Compound	Space group	Method	Result
CaAg2PuCl8	P2/m, monoclinic	r2SCAN+rVV10	electron effective mass for density of states calculations 19 m_0; effective density of states at the conduction band edge at 300 K 2e+21 cm⁻³; separation between the lowest conduction band and the next one of the same spin 0.07 eV; effective hole mass 4.3 m_0; hole DOS effective mass 9.0 m_0; 300 K effective density of valence-band states NV 6.8e+20 cm⁻³
TaHSeS	R3m, rhombohedral	r2SCAN+rVV10	electron effective mass for density of states calculations 2.1 m_0; effective density of states at the conduction band edge at 300 K 7.4e+19 cm⁻³; energy separation to the next conduction band 0.76 eV; effective hole mass 0.76 m_0; hole DOS effective mass 2.6 m_0; 300 K effective density of valence-band states NV 1e+20 cm⁻³
Ra2La2Fe4O11	Cmmm, orthorhombic	r2SCAN+U	electron effective mass for density of states calculations 2.0 m_0; effective density of states at the conduction band edge at 300 K 6.8e+19 cm⁻³; separation between the lowest conduction band and the next one of the same spin 0.19 eV; effective hole mass 2.3 m_0; hole DOS effective mass 5.6 m_0; 300 K effective density of valence-band states NV 3.3e+20 cm⁻³
carlinite (Tl2S)	-	r2SCAN+rVV10	electron effective mass for density of states calculations 3.6 m_0; effective density of states at the conduction band edge at 300 K 1.7e+20 cm⁻³; energy separation to the next conduction band 0.01 eV; effective hole mass 1.6 m_0; hole DOS effective mass 1.4 m_0; 300 K effective density of valence-band states NV 4e+19 cm⁻³
RbPaOS2	P21/m, monoclinic	r2SCAN+rVV10	electron effective mass for density of states calculations 22 m_0; effective density of states at the conduction band edge at 300 K 2.6e+21 cm⁻³; energy separation to the next conduction band 0.00 eV; effective hole mass 4.0 m_0; hole DOS effective mass 5.5 m_0; 300 K effective density of valence-band states NV 3.2e+20 cm⁻³
GaAsO4	C2221, orthorhombic	DFT (r2SCAN)	electron effective mass for density of states calculations 0.46 m_0; effective density of states at the conduction band edge at 300 K 7.9e+18 cm⁻³; energy separation to the next conduction band 2.58 eV; effective hole mass 6.0 m_0; hole DOS effective mass 5.9 m_0; 300 K effective density of valence-band states NV 3.6e+20 cm⁻³
NaScVF6	P42nm, tetragonal	r2SCAN+U	electron effective mass for density of states calculations 4.0 m_0; effective density of states at the conduction band edge at 300 K 2e+20 cm⁻³; separation between the lowest conduction band and the next one of the same spin 0.00 eV; exchange splitting between the conduction band minima of the two spin channels 0.09 eV; hole DOS effective mass 28 m_0; 300 K effective density of valence-band states NV 3.8e+21 cm⁻³
Cs2NbCl5F	I4mm, tetragonal	r2SCAN+rVV10	electron effective mass for density of states calculations 5.0 m_0; effective density of states at the conduction band edge at 300 K 2.8e+20 cm⁻³; separation between the lowest conduction band and the next one of the same spin 0.01 eV; effective hole mass 35 m_0; hole DOS effective mass 11 m_0; 300 K effective density of valence-band states NV 9.3e+20 cm⁻³
CsScSe2	R-3m	r2SCAN+rVV10	electron effective mass for density of states calculations 1.4 m_0; effective density of states at the conduction band edge at 300 K 4.2e+19 cm⁻³; energy separation to the next conduction band 1.45 eV; effective hole mass 0.62 m_0; hole DOS effective mass 1.4 m_0; 300 K effective density of valence-band states NV 4.1e+19 cm⁻³
U2(C2O4)F6·2H2O	C2/c, monoclinic	r2SCAN+U	electron effective mass for density of states calculations 30 m_0; effective density of states at the conduction band edge at 300 K 4e+21 cm⁻³; separation between the lowest conduction band and the next one of the same spin 0.00 eV; hole DOS effective mass 32 m_0; 300 K effective density of valence-band states NV 4.6e+21 cm⁻³; E(VB) − E(VB−1) in the spin channel of the valence-band maximum 0.00 eV
Gd6SeO12	R-3	DFT (r2SCAN)	electron effective mass for density of states calculations 1.0 m_0; effective density of states at the conduction band edge at 300 K 2.6e+19 cm⁻³; separation between the lowest conduction band and the next one of the same spin 2.09 eV; effective hole mass 5.4 m_0; hole DOS effective mass 14 m_0; 300 K effective density of valence-band states NV 1.3e+21 cm⁻³
Sr4ZnRe2O12	R-3m, rhombohedral	DFT (r2SCAN)	electron effective mass for density of states calculations 6.5 m_0; effective density of states at the conduction band edge at 300 K 4.2e+20 cm⁻³; energy separation to the next conduction band 0.02 eV; effective hole mass 2.9 m_0; hole DOS effective mass 11 m_0; 300 K effective density of valence-band states NV 9.2e+20 cm⁻³
Na3LiMo2O8·6H2O	R3c	DFT (r2SCAN)	electron effective mass for density of states calculations 33 m_0; effective density of states at the conduction band edge at 300 K 4.7e+21 cm⁻³; energy separation to the next conduction band 0.00 eV; effective hole mass 38 m_0; hole DOS effective mass 29 m_0; 300 K effective density of valence-band states NV 3.8e+21 cm⁻³
BaCaV2O7	Pnma, orthorhombic	DFT (r2SCAN)	electron effective mass for density of states calculations 6.4 m_0; effective density of states at the conduction band edge at 300 K 4.1e+20 cm⁻³; energy separation to the next conduction band 0.00 eV; effective hole mass 4.5 m_0; hole DOS effective mass 5.8 m_0; 300 K effective density of valence-band states NV 3.5e+20 cm⁻³
Cs2AgAuH6	I4/mmm, tetragonal	DFT (r2SCAN)	electron effective mass for density of states calculations 2.7 m_0; effective density of states at the conduction band edge at 300 K 1.1e+20 cm⁻³; energy separation to the next conduction band 1.12 eV; effective hole mass 0.67 m_0; hole DOS effective mass 1.9 m_0; 300 K effective density of valence-band states NV 6.4e+19 cm⁻³
CaCrP2O7	P21/c, monoclinic	r2SCAN+U	electron effective mass for density of states calculations 7.5 m_0; effective density of states at the conduction band edge at 300 K 5.1e+20 cm⁻³; separation between the lowest conduction band and the next one of the same spin 0.01 eV; effective hole mass 49 m_0; hole DOS effective mass 21 m_0; 300 K effective density of valence-band states NV 2.4e+21 cm⁻³
Ba3CaRhO6	R-3c, rhombohedral	DFT (r2SCAN)	electron effective mass for density of states calculations 3.4 m_0; effective density of states at the conduction band edge at 300 K 1.6e+20 cm⁻³; separation between the lowest conduction band and the next one of the same spin 0.00 eV; exchange splitting between the conduction band minima of the two spin channels 2.22 eV; effective hole mass 4.4 m_0; hole DOS effective mass 4.5 m_0
Sr2MnHfS5	Cmc21, orthorhombic	DFT (r2SCAN)	electron effective mass for density of states calculations 0.95 m_0; effective density of states at the conduction band edge at 300 K 2.3e+19 cm⁻³; separation between the lowest conduction band and the next one of the same spin 0.20 eV; effective hole mass 5.5 m_0; hole DOS effective mass 7.7 m_0; 300 K effective density of valence-band states NV 5.4e+20 cm⁻³
Na5LuMo4O16	I41/a, tetragonal	DFT (r2SCAN)	electron effective mass for density of states calculations 4.0 m_0; effective density of states at the conduction band edge at 300 K 2e+20 cm⁻³; energy separation to the next conduction band 0.06 eV; effective hole mass 13 m_0; hole DOS effective mass 12 m_0; 300 K effective density of valence-band states NV 1.1e+21 cm⁻³
AgBi2US6	R3	r2SCAN+rVV10	electron effective mass for density of states calculations 12 m_0; effective density of states at the conduction band edge at 300 K 1.1e+21 cm⁻³; separation between the lowest conduction band and the next one of the same spin 0.08 eV; hole DOS effective mass 23 m_0; 300 K effective density of valence-band states NV 2.8e+21 cm⁻³; E(VB) − E(VB−1) in the spin channel of the valence-band maximum 0.15 eV
GdCuO2	R-3m, rhombohedral	DFT (r2SCAN)	electron effective mass for density of states calculations 2.3 m_0; effective density of states at the conduction band edge at 300 K 8.6e+19 cm⁻³; separation between the lowest conduction band and the next one of the same spin 0.09 eV; effective hole mass 3.5 m_0; hole DOS effective mass 13 m_0; 300 K effective density of valence-band states NV 1.2e+21 cm⁻³
Ca3Tb2PuN6	C2/m	DFT (r2SCAN)	electron effective mass for density of states calculations 2.2 m_0; effective density of states at the conduction band edge at 300 K 8.4e+19 cm⁻³; separation between the lowest conduction band and the next one of the same spin 0.19 eV; exchange splitting between the conduction band minima of the two spin channels 0.72 eV; effective hole mass 1.1 m_0; hole DOS effective mass 1.1 m_0
CsNd(SeO3)2	C2/c, monoclinic	DFT (r2SCAN)	electron effective mass for density of states calculations 5.1 m_0; effective density of states at the conduction band edge at 300 K 2.9e+20 cm⁻³; energy separation to the next conduction band 0.10 eV; effective hole mass 3.8 m_0; hole DOS effective mass 5.2 m_0; 300 K effective density of valence-band states NV 2.9e+20 cm⁻³
RbNiCrCl6	P312, trigonal	r2SCAN+U+rVV10	electron effective mass for density of states calculations 12 m_0; effective density of states at the conduction band edge at 300 K 1.1e+21 cm⁻³; separation between the lowest conduction band and the next one of the same spin 0.00 eV; exchange splitting between the conduction band minima of the two spin channels 1.20 eV; effective hole mass 13 m_0; hole DOS effective mass 12 m_0
Rb2TlZn2F7	I4/mmm	DFT (r2SCAN)	electron effective mass for density of states calculations 0.59 m_0; effective density of states at the conduction band edge at 300 K 1.2e+19 cm⁻³; energy separation to the next conduction band 0.66 eV; effective hole mass 1.9 m_0; hole DOS effective mass 4.8 m_0; 300 K effective density of valence-band states NV 2.6e+20 cm⁻³
Ba2Cu3VS6	C2/c	DFT (r2SCAN)	electron effective mass for density of states calculations 5.4 m_0; effective density of states at the conduction band edge at 300 K 3.1e+20 cm⁻³; energy separation to the next conduction band 0.05 eV; effective hole mass 1.9 m_0; hole DOS effective mass 3.3 m_0; 300 K effective density of valence-band states NV 1.5e+20 cm⁻³
BiAuS2	Pm, monoclinic	r2SCAN+rVV10	electron effective mass for density of states calculations 0.50 m_0; effective density of states at the conduction band edge at 300 K 8.9e+18 cm⁻³; energy separation to the next conduction band 0.70 eV; effective hole mass 1.0 m_0; hole DOS effective mass 4.7 m_0; 300 K effective density of valence-band states NV 2.5e+20 cm⁻³
C34H20CaO8	P-1, triclinic	r2SCAN+rVV10	electron effective mass for density of states calculations 6.5 m_0; effective density of states at the conduction band edge at 300 K 4.1e+20 cm⁻³; energy separation to the next conduction band 0.47 eV; effective hole mass 14 m_0; hole DOS effective mass 6.7 m_0; 300 K effective density of valence-band states NV 4.4e+20 cm⁻³
Cs2CdZnCl6	Fm-3m, cubic	r2SCAN+rVV10	electron effective mass for density of states calculations 0.26 m_0; effective density of states at the conduction band edge at 300 K 3.4e+18 cm⁻³; energy separation to the next conduction band 4.24 eV; effective hole mass 1.2 m_0; hole DOS effective mass 5.9 m_0; 300 K effective density of valence-band states NV 3.6e+20 cm⁻³
RbH5P2O8	C2/c, monoclinic	DFT (r2SCAN)	electron effective mass for density of states calculations 0.52 m_0; effective density of states at the conduction band edge at 300 K 9.3e+18 cm⁻³; energy separation to the next conduction band 1.63 eV; effective hole mass 25 m_0; hole DOS effective mass 25 m_0; 300 K effective density of valence-band states NV 3.2e+21 cm⁻³
NaHoSiO4	Pnma, orthorhombic	DFT (r2SCAN)	electron effective mass for density of states calculations 0.51 m_0; effective density of states at the conduction band edge at 300 K 9e+18 cm⁻³; energy separation to the next conduction band 0.95 eV; effective hole mass 3.2 m_0; hole DOS effective mass 6.7 m_0; 300 K effective density of valence-band states NV 4.4e+20 cm⁻³
Li3PaNp3S8	R-3m, rhombohedral	DFT (r2SCAN)	electron effective mass for density of states calculations 0.70 m_0; effective density of states at the conduction band edge at 300 K 1.5e+19 cm⁻³; separation between the lowest conduction band and the next one of the same spin 0.07 eV; hole DOS effective mass 11 m_0; 300 K effective density of valence-band states NV 9.5e+20 cm⁻³; E(VB) − E(VB−1) in the spin channel of the valence-band maximum 0.47 eV